Computed values

PET-OMat-S (machine-learned potential) predicts that Fe3Cu [Pm-3m, No. 221] has a lowest zone-centre optic mode frequency (negative when imaginary) of 184.2 1/cm.
EAM (force field) predicts that TiTaCu5Pt [Pmm2] (-1.2% biaxial strain in the (001) plane) has an average volume per atom of 13.3 Å3/atom.
TASK predicts that VS2 [Pa-3, No. 205] (uudd state) has a highest spin moment of any atom of 2.379 Bohr magnetons.
DFT (LDA) predicts that Mo2IrO6 [P-3m1, No. 164] (remark: not the ground state) has a density of states N(E) averaged over approximately E_F ± 0.2 eV of 0.434 states/eV per atom, an electron spin polarization in an energy window around E_F of -48.51 % and a highest spin moment of any atom of 1.568 Bohr magnetons.